DFT results

Compound; Space group; Case; Functional; Remark; Surface energy [J/m2]
Hf3WC4; P63/mmc; (10-12) surface; r²SCAN; perhaps lowered by a distortion; 2.9